Task: estimate the GGA-PBE result for tetragonal PbP (P4/mmm).
Answer: density of states within about 0.2 eV of the Fermi energy 0.558 states/eV per atom

Q: What does WC give for a nanosheet of SnVS2Se2 (same cell size and shape as SnHfS2Se2)?
A: The density of states within about 0.2 eV of the Fermi energy is 0.461 states/eV per atom, the spin polarization P close to the Fermi level is 38.02 % and the largest atomic spin magnetic moment is 0.619 Bohr magnetons.